The (100) surface plane of orthorhombic CaAuGa (Imm2) (film 4.5 angstroms in thickness) was studied in r2SCAN meta-GGA, where its average nearest-neighbour interatomic distance equals 2.752 Å, its separation of the film's two opposite outermost atomic planes equals 2.599 Å and its minimum interatomic distance equals 2.603 Å. Within r2SCAN meta-GGA, the (101) surface of Y4AgZn (P4/mmm) (10.2 Å film) is found to have an average nearest-neighbour interatomic distance of 3.059 Å, a separation of the film's two opposite outermost atomic planes of 9.043 Å and a minimum interatomic distance of 3.009 Å. Within r2SCAN meta-GGA, the (100) surface plane of orthorhombic HfMoGe (Pnma) (film 7.0 angstroms in thickness) is found to have an average nearest-neighbour interatomic distance of 2.586 Å, a separation of the film's two opposite outermost atomic planes of 5.689 Å and a minimum interatomic distance of 2.460 Å. The (100) surface of Sc6Zr2O (C2/m) (5.8 Å film) was studied in r2SCAN meta-GGA, where its average nearest-neighbour interatomic distance equals 2.590 Å, its separation of the film's two opposite outermost atomic planes equals 3.686 Å and its minimum interatomic distance equals 2.174 Å. Within r2SCAN+D3(BJ), a nanosheet of orthorhombic WSSe (Pnma) (layer count 1) is found to have an average nearest-neighbour interatomic distance of 2.443 Å, a thickness d from the bottommost to the topmost atom of 3.430 Å, a unit-cell parameter a of 3.235 Å and a unit-cell edge length b of 5.590 Å. The (001) surface plane of monoclinic SrY2F8 (C2) (film 15.4 angstroms in thickness) was studied in HSE06 hybrid DFT, where its average nearest-neighbour interatomic distance equals 2.230 Å, its separation of the film's two opposite outermost atomic planes equals 15.16 Å and its minimum interatomic distance equals 2.098 Å. Within DFT (PBEsol), a (101) film of MnFe2Al3 (about 8 Å thick ({310} on the underlying cubic axes), with In for the outermost Al) is found to have an average nearest-neighbour interatomic distance of 2.488 Å, a thickness d from the bottommost to the topmost atom of 7.823 Å and a distance from a substituted site to the nearest host atom in the film of 2.689 Å. Within r2SCAN meta-GGA, the (11-20) surface plane of rhombohedral HfTa2MoC3 (R3m) (film 7.8 angstroms in thickness) is found to have an average nearest-neighbour interatomic distance of 2.107 Å, a separation of the film's two opposite outermost atomic planes of 6.237 Å and a minimum interatomic distance of 1.993 Å. Within DFT (PBEsol), a thin film exposing the (10-10) face of Zr2NiZn3 (roughly 9 angstroms thick, using the ordered phase's crystallographic axes, outermost zinc atoms replaced by lithium) is found to have an average nearest-neighbour interatomic distance of 2.623 Å, a thickness d from the bottommost to the topmost atom of 7.850 Å and a distance from a substituted site to the nearest host atom in the film of 2.689 Å. Within r2SCAN+rVV10, a nanosheet of triclinic CrGe2F6 (P-1) (2L) is found to have an average nearest-neighbour interatomic distance of 1.871 Å, a thickness d from the bottommost to the topmost atom of 10.68 Å and an average interlayer spacing of 6.381 Å. The (110) surface of rock-salt SrS (Fm-3m) (6.3 Å film) was studied in HSE06 hybrid DFT, where its average nearest-neighbour interatomic distance equals 2.956 Å, its separation of the film's two opposite outermost atomic planes equals 4.186 Å and its minimum interatomic distance equals 2.923 Å. The (110) surface plane of tetragonal HgZnSe2 (I-42d) (film 8.3 angstroms in thickness) was studied in HSE06 hybrid DFT, where its average nearest-neighbour interatomic distance equals 2.469 Å, its separation of the film's two opposite outermost atomic planes equals 6.925 Å and its minimum interatomic distance equals 2.394 Å. The (111) surface plane of L12 CoPt3 (film 6.6 angstroms in thickness) was studied in r2SCAN meta-GGA, where its average nearest-neighbour interatomic distance equals 2.693 Å, its separation of the film's two opposite outermost atomic planes equals 4.427 Å and its minimum interatomic distance equals 2.681 Å. Within DFT (PBEsol), the (110) surface plane of orthorhombic NiSbO2 (C2221) (film 8.8 angstroms in thickness) is found to have an average nearest-neighbour interatomic distance of 1.975 Å, a separation of the film's two opposite outermost atomic planes of 7.147 Å and a minimum interatomic distance of 1.893 Å. A nanosheet of rhombohedral titanium dichloride (R3m) (layer count 1) was studied in r2SCAN+D3(BJ), where its average nearest-neighbour interatomic distance equals 2.454 Å, its thickness d from the bottommost to the topmost atom equals 3.163 Å and its unit-cell parameter a equals 3.250 Å. A sheet of NbS2 (R3m) (1 layer) was studied in r2SCAN+D3(BJ), where its average nearest-neighbour interatomic distance equals 2.476 Å, its thickness d from the bottommost to the topmost atom equals 3.048 Å and its unit-cell parameter a equals 3.380 Å. Within DFT (PBEsol), the (101) surface plane of tetragonal TiCo5Al4 (P4/mmm) (film 5.6 angstroms in thickness) is found to have an average nearest-neighbour interatomic distance of 2.376 Å, a separation of the film's two opposite outermost atomic planes of 5.114 Å and a minimum interatomic distance of 2.309 Å. Within r2SCAN meta-GGA, the (110) surface of BSi2P (I-42d) (5.3 Å film) is found to have an average nearest-neighbour interatomic distance of 2.012 Å, a separation of the film's two opposite outermost atomic planes of 4.165 Å and a minimum interatomic distance of 1.916 Å. The (100) surface plane of monoclinic ZrPd6Au2 (C2/m) (film 12.6 angstroms in thickness) was studied in r2SCAN meta-GGA, where its average nearest-neighbour interatomic distance equals 2.739 Å, its separation of the film's two opposite outermost atomic planes equals 11.36 Å and its minimum interatomic distance equals 2.643 Å. Within DFT (PBEsol), the (010) surface of AgIn2Te3I (Cm) (11.1 Å film) is found to have an average nearest-neighbour interatomic distance of 2.729 Å, a separation of the film's two opposite outermost atomic planes of 9.808 Å and a minimum interatomic distance of 2.587 Å. Within r2SCAN meta-GGA, the (10-10) surface of Ni2Sn (P63/mmc) (11.0 Å film) is found to have an average nearest-neighbour interatomic distance of 2.486 Å, a separation of the film's two opposite outermost atomic planes of 10.13 Å and a minimum interatomic distance of 2.385 Å. The (11-20) surface plane of hexagonal Ta2MoN3 (P-6m2) (film 7.3 angstroms in thickness) was studied in r2SCAN meta-GGA, where its average nearest-neighbour interatomic distance equals 2.121 Å, its separation of the film's two opposite outermost atomic planes equals 5.692 Å and its minimum interatomic distance equals 2.046 Å. Within r2SCAN meta-GGA, the (010) surface plane of monoclinic AgTeI (C2/m) (film 10.5 angstroms in thickness) is found to have an average nearest-neighbour interatomic distance of 2.738 Å, a separation of the film's two opposite outermost atomic planes of 9.217 Å and a minimum interatomic distance of 2.662 Å. The (110) surface plane of tetragonal BeZnTe2 (I-42d) (film 6.2 angstroms in thickness) was studied in HSE06 hybrid DFT, where its average nearest-neighbour interatomic distance equals 2.439 Å, its separation of the film's two opposite outermost atomic planes equals 4.690 Å and its minimum interatomic distance equals 2.360 Å. Within r2SCAN meta-GGA, the (11-20) surface plane of trigonal Sr6Pt2Au (P-31m) (film 3.7 angstroms in thickness) is found to have an average nearest-neighbour interatomic distance of 2.902 Å, a separation of the film's two opposite outermost atomic planes of 1.994 Å and a minimum interatomic distance of 2.877 Å. Within r2SCAN meta-GGA, the (100) surface of LaTeSe2O (P4/nmm) (8.2 Å film) is found to have an average nearest-neighbour interatomic distance of 2.505 Å, a separation of the film's two opposite outermost atomic planes of 6.917 Å and a minimum interatomic distance of 2.283 Å. The (101) surface of Y3PdCu2 (P4/mmm) (9.8 Å film) was studied in r2SCAN meta-GGA, where its average nearest-neighbour interatomic distance equals 2.862 Å, its separation of the film's two opposite outermost atomic planes equals 8.371 Å and its minimum interatomic distance equals 2.765 Å. Within r2SCAN meta-GGA, the (11-20) surface plane of hexagonal AgIn3 (P-6m2) (film 4.8 angstroms in thickness) is found to have an average nearest-neighbour interatomic distance of 2.889 Å, a separation of the film's two opposite outermost atomic planes of 3.427 Å and a minimum interatomic distance of 2.743 Å. A nanosheet of rhombohedral cadmium bromide (R-3m) (2L) was studied in HSE06+D3, where its average nearest-neighbour interatomic distance equals 2.793 Å, its thickness d from the bottommost to the topmost atom equals 9.612 Å and its average interlayer spacing equals 6.495 Å. Within r2SCAN meta-GGA, the (110) surface plane of tetragonal Nb4N5 (I4/m) (film 9.7 angstroms in thickness) is found to have an average nearest-neighbour interatomic distance of 2.045 Å, a separation of the film's two opposite outermost atomic planes of 9.133 Å and a minimum interatomic distance of 1.978 Å. The (110) surface of Y4Au3Zn (P4/mmm) (7.5 Å film) was studied in r2SCAN meta-GGA, where its average nearest-neighbour interatomic distance equals 3.008 Å, its separation of the film's two opposite outermost atomic planes equals 5.078 Å and its minimum interatomic distance equals 2.918 Å. Within r2SCAN meta-GGA, the (100) surface of MgLaRhGe2 (I-4m2) (12.5 Å film) is found to have an average nearest-neighbour interatomic distance of 2.649 Å, a separation of the film's two opposite outermost atomic planes of 10.81 Å and a minimum interatomic distance of 2.464 Å.